DFT-r2SCAN gives CuAl3P2Se2 in P-4m2, tetragonal a pressure shift rate of the highest-frequency vibrational mode of 5.3 cm-1/GPa, a γ_i of the highest-frequency mode of 0.94, a lowest mode gamma of vibrations at 50 cm-1 or higher of -1.1 and a bulk modulus (K) of 81 GPa.